Calculated properties

According to RPBE//rev-vdW-DF2, CH2C(C)CH2* dissociation to CH2C(C)CH* + H* at the (0001) surface of ruthenium (remark: not checked against measurements) has a reaction energy for separately adsorbed reactants and products of 0.19 eV.

According to PBEsol, the band of the bend of OH bonded to Hf (the higher in wavenumber of 2 such; one mode per cell) at the reacting site after the step O-H* + HfI4 → O-HfI3* + HI on HfO2(-111) (monoclinic, hydroxylated, terminal OH 2.3/nm², bridging OH 2.3/nm²) (cell covering 1.3 square nanometres) (remark: not checked against measurements; the product may have lower forms; rough, from few k-points) has an infrared intensity per cell, sum of the two in-plane polarizations of 180 km/mol.

At the r2SCAN+rVV10 level, the reaction [C11H19O2]* + Mo(CO)6 → [C11H19O2]Mo(CO)5* + CO at a full inhibitor layer of 2,2,6,6-tetramethyl-3,5-heptanedione (enol) (bound by Hthd + OH* → C11H19O2* + H2O; 1.8 per nm²) on a-Al2O3 slab with 7.2 surface OH per nm² (cell footprint 1.11 nm²) (remark: one patch of a glass that a learned potential made; the slab has a lower form) shows a r‡(Mo–O) for the reacting atoms of 2.78 Å and a r‡(Mo–C) for the reacting atoms of 2.80 Å.

According to DD-r2SCAN, a defect pair of a Li-for-Zn substitution and the H interstitial (Li_Zn–H_i) in InGaZnO4 (P2/m) (cation-ordered structure, lowest-energy configuration for each charge state) (remark: not checked against measurements) has a minimum principal component of the elastic dipole tensor for q = 0 (positive = expansive) of -3.8 eV, a second-largest principal component of the elastic dipole tensor for charge state 0 (positive if the defect expands the lattice) of -0.8 eV and a maximum eigenvalue of the elastic dipole tensor P_ij for q = 0 (positive = expansive) of 3.0 eV.

According to HSE06, Be on a lattice site (Be_C) in cubic diamond (C) (spin magnetic moments of 3 and 2 μB in charge states +1 and 0, respectively) (remark: the spin is unsure; such energies were too low in their lab check) has a vertical PL energy, conduction band electron captured by the defect at q = +1 of 4.91 eV and a vertical absorption energy for exciting a valence band electron to the defect at charge +1 of 0.38 eV.

At the ωB97X-D3(BJ) level, gaseous OsF6⁺ (doublet, cation of: osmium hexafluoride) shows a Hirshfeld charge of the osmium atom of 1.11 e, a least positive fluorine partial atomic charge (Hirshfeld) of -0.03 e, a Hirshfeld charge of the most positive fluorine atom of 0.01 e, a spin population (Hirshfeld) of the osmium atom of 0.64, a lowest Hirshfeld spin population on a single F atom of -0.02 and a maximum Hirshfeld spin population on a single F atom of 0.10.

At the r2SCAN ΔSCF on r2SCAN+rVV10 geometries level, a C atom (in C2H6N; bonded to 3 H and N; one of 4 alike) of reacted Sn(NMe2)4 (split into C4H12N2Sn (on Mo) and 2 × C2H6N (on Mo)) on clean (110) surface of molybdenum (θ = 0.89 nm⁻²) (remark: not checked against measurements; other products may be lower) shows a C 1s BE shift vs. C bonded to 3 H and N in Sn(NMe2)4(g) (WF of adsorbate-free surface added) of -0.89 eV, an initial-state component of the C 1s chemical shift with respect to carbon bonded to 3 H and one N in gaseous tetrakis(dimethylamino)tin, after adding the work function of the surface before adsorption of 1.59 eV and a final-state (screening) part of the C 1s shift (relative to C bonded to 3 H and N in gaseous Sn(NMe2)4, after adding the adsorbate-free surface's work function) of -2.48 eV.

According to r2SCAN, the 180° domain wall on the (21-30) plane in wurtzite ZnO (IDB* structure, kink-kink separation 2.5 cells, kink-mediated wall motion using the existing kinks, ε_biax = +4% (⊥ polar axis)) (remark: not checked against measurements) has a σ_DW of 137.1 mJ/m², an energy barrier for domain-wall motion by one step, per unit area of 44.3 mJ/m² and a change in polarization across the domain wall of 135.1 μC cm⁻².

According to r2SCAN+rVV10, iPrNH2 adsorbed on α-cristobalite SiO2(101) with 4.9 single silanols per nm² (molecular adsorption, coverage 0.61 nm⁻²) has an O-H(surf)···N hydrogen bond length (shortest, H···N) of 1.54 Å and a maximum change in C–N bond length upon adsorption of 0.018 Å.

At the HSE06 on r2SCAN geometries level, a Ga atom (neighbours O at 1.85, 1.86, 1.89 and 1.90 Å; nearest metal Zn at 2.79 Å; 2.99 Å from the defect) at interstitial H (charge 0; as H on metal; nearest metals Zn at 1.8 Å, Ga at 2.5 Å, Ga at 2.9 Å, Ga at 3.0 Å and Ga at 3.1 Å) in amorphous multicomponent oxide with In, Ga and Zn cations in a mole ratio of 1:2:1 (remark: a learned potential made the glass; this form is never the stable one in HSE06) shows a local s spin magnetization inside the PAW sphere of -0.001 electrons, an atomic p spin population (PAW sphere) of -0.001 electrons and a d spin density integrated over the atom's PAW sphere of 0.000 electrons.

At the HSE06 ΔSCF on r2SCAN geometries level, a defect pair of a Ge-for-Si substitution and a N-site vacancy (Ge_Si–V_N) in β-Si3N4 (P63/m) (charge -3, on the N site with 3 Si at 1.73 to 1.74 Å, atom: Ge with 2 N at 2.23 to 2.24 Å and 2 Si at 2.36 Å, part of the defect) (remark: such values missed their lab check) shows a Ge 2p XPS chemical shift vs. Ge on the Si site (q = 0) of -4.19 eV.

At the ωB97M-V//ωB97X-D3(BJ) level, the gas-phase dissociative ionization e⁻ + HfF4(SMe2) → HfF4 + Me2S⁺ + 2 e⁻ (remark: not checked against measurements) shows a 0 K thermochemical limit for the reaction of 9.34 eV.

At the PBEsol (partly with r2SCAN force constants) + T-matrix and Boltzmann transport level, the Si interstitial (Si_i) in InP (charge state +2, free-carrier scattering neglected, defect concentration 1 × 10²⁰ cm⁻³) (remark: the same calculation in r2SCAN missed its lab check on dopants that give free carriers; the defect's scattering is probably a little low) shows a lattice thermal conductivity suppression (1 − κ_L/κ_L,0) at 300 K of 57 % and an increase in thermal resistivity at 300 K of 26 m K/kW.

According to r2SCAN, an interstitial O2 molecule in a-InZnO with In:Zn = 1:5 (at a site beside a void where it rests at charge 0 as a triplet O2 molecule, with O bonded to Zn at 2.27 Å, and O bonded to Zn at 2.34 Å, Zn at 2.50 Å) (remark: a learned potential made the glass; not checked against measurements, and a related check on crystals missed; one site in one model; in a larger cell the conduction band may take its electrons) has an effective correlation energy U_eff of 0.80 eV.

At the r2SCAN+rVV10 level, an isolated slab with 8 metal-atom layers built from bulk ferroelectric Pca21 Hf0.5Zr0.5O2 in the (101) orientation (polar axis c, Hf and Zr in alternate planes, at +3% biaxial strain, with 1 × (OH⁻ added on the positive face and H⁺ added on the negative face) per 39 Å² cell) (remark: not checked against measurements) shows a cation sublattice layer spacing L7–L8 (L1 at the positive face of the polarization P) of 1.555 Å.

According to r2SCAN, the Si-terminated (100) surface of fluorite CoSi2 after random deposition of 8.0 O atoms/nm² and annealing (averaged over 2 configurations, surface cell area 113 Å²) (remark: not checked against measurements; the bare face reconstructs in this cell) has a fraction of reflected electrons with conserved in-plane wavevector of 0.34 and an electron band-switching probability on reflection of 0.52.

At the r2SCAN+rVV10 level, tricarbonyl(trimethylenemethane)ruthenium adsorbed on a full inhibitor layer of hexafluoroacetylacetone (enol) (bound by Hhfac → C5HO2F6* + ½ H2; 2.7 per nm²), less one molecule per cell, on bare copper(111) (cell footprint 1.48 nm²) (remark: not checked against measurements; the inhibitors move aside, over an unknown barrier) shows a molecular ΔE_ads (negative for binding) of -1.28 eV.

According to PBEsol, wurtzite-structure AlN containing 4.17 at.% gallium and 4.17 at.% lutetium relative to total cations (0 GPa, Al44Ga2Lu2N48 quasirandom supercell, single configuration) has a stiffened longitudinal acoustic velocity along c of 9.74 km s⁻¹.